ferroelectric orthorhombic hafnium(IV) oxide, C_O center, at the O site with 4 Hf neighbors (average distance 2.18 Å), spin moment 0 μB in the +6 charge state and 1 μB in the +5 charge state, with the +5 charge state in a metastable structure; DFT (r2SCAN) (remark: it has rearranged away from the named sites; one charge is never the lowest (negative U); an unsure charge correction; a lower structure may be missing; from an extrapolated curve; such barriers missed their lab check, and real ones can be far lower); classical electron trapping barrier from configuration-coordinate potential energy curves, defect charge +6 before capture 0.11 eV; Marcus barrier for conduction-band electron capture by the +6 charge state 0.06 eV; Marcus barrier for valence-band hole capture by the +5 charge state 1.21 eV